* melt-quenched amorphous InGaZnO<sub>4</sub> (quench rate 270 K/ps), O atom (bonded to 1 Ga and 2 Zn at 1.87 to 1.93 Å), non-defective cell, melt-quench realization 8: DFT-r2SCAN (remark: such values missed their lab check; a learned potential made the glass) C_Q(¹⁷O) 4.22 MHz, quadrupolar asymmetry parameter η<sub>Q</sub> 0.52